crystal  space group  system  theory  remark  result
CdPbSSe  No. 160  uniaxial strain ε = -1% along [0001]  MACE-MPA-0 (machine-learned potential)  -  mean atomic volume 25 Å³ per atom
Mn2AgLi3F12  No. 147  -  r2SCAN  -  largest local spin magnetic moment μ_spin 2.860 Bohr magnetons
tetragonal lithium indium oxide  -  at p = 20 GPa  PBEsol  -  CBM effective mass 0.35 m0
Cu5Pt  No. 12  uniaxial strain ε = +0.5% along [001]  MEAM (force field)  -  strain energy 0.115 meV per atom; uniaxial stress (+ tensile, − compressive) 0.580 GPa
Al4Cu3Ni  No. 123  (110) plane strained biaxially by +1.5%, remaining dimensions unchanged  PBE  -  density of states within about 0.2 eV of the Fermi energy 0.246 states/eV per atom
TiZrPbSrO6  No. 99  uniaxially strained by +3% along [001], zero transverse strain  PBEsol  -  strain energy 4.310 meV per atom; uniaxial stress (+ tensile, − compressive) 3.486 GPa
ordered GeS0.25Se0.5Te0.25  No. 6  uniaxial strain ε = +4.5% along [010]  rev-vdW-DF2  -  mean atomic volume 24 Å³ per atom
TaNb2VC4  No. 160  uniaxial strain ε = +1.5% along [0001]  LDA  -  calculated VBM–CBM gap 0.0 eV
KNaSbNbO6  F-43m  +1.5% biaxial strain in the (110) plane  PBEsol  -  calculated VBM–CBM gap 2.0 eV
HgMnK2F6  No. 139  -  r2SCAN  -  largest local spin magnetic moment μ_spin 4.520 Bohr magnetons
NiPt2IrSi4  No. 6  -  r2SCAN  doubtful: it includes the strain energy of another functional's geometry  heat of formation -0.7 eV/atom
NbHfPb2O6  No. 123  uniaxial strain ε = +0.5% along [001]  PBEsol  -  unit-cell parameter a 4.074 angstrom; cell parameter along the c axis 8.210 angstrom; crystallographic density Dx 9.529 g/cm3; ⟨dNN⟩ 2.199 angstrom; minimum first-shell coordination distance d_min of O 2.014 angstrom; first-shell O bond distance (max.) 2.091 angstrom
NiMnS2  No. 160  -  MACE-MPA-0 (machine-learned potential)  not the ground state; doubtful: it includes the strain energy of another functional's geometry  heat of formation -0.5 eV/atom
K3Cl2Br  No. 164  (0001) plane strained biaxially by +2%, remaining dimensions unchanged  PBE0  -  calculated direct band gap 6.602 eV
ordered Ba0.5Ca0.5HfO3  No. 6  uniaxial strain ε = +0.75% along [010]  PBEsol  -  mean atomic volume 14 Å³ per atom
SnGaNi6  No. 187  +3.6% isotropic strain within the (0001) plane  PBEsol  doubtful  density of states within about 0.2 eV of the Fermi energy 0.785 states/eV per atom